First-principles data

With OFR2, we obtain for Sc4PdAu2Ga in R-3m a DOS near E_F (about ±0.4 eV) of 0.691 states/eV per atom. Calculations on Cd replacing In (site 1 of 2) in InO4V-I (1 in 4) with HSE06 yield a calculated maximum gap around the Fermi energy of 2.262 eV, a calculated gap between the highest occupied and lowest unoccupied levels of 2.145 eV, a M_tot per cell of 1 μB and a maximum site-projected spin moment of 0.409 μB. Calculations on a (001) film of FeAs (about 9 Å thick, with Sb for the outermost As) with HSE06 (remark: doubtful) yield an E_vac − E_F of 4.9 eV. With r2SCAN, we obtain for the (110) surface of NiCuAl in I4mm (10.3 Å film) an average distance from each atom to its closest neighbor of 2.422 Å, a film thickness (nucleus to nucleus) of 8.396 Å and a minimum interatomic distance of 2.346 Å.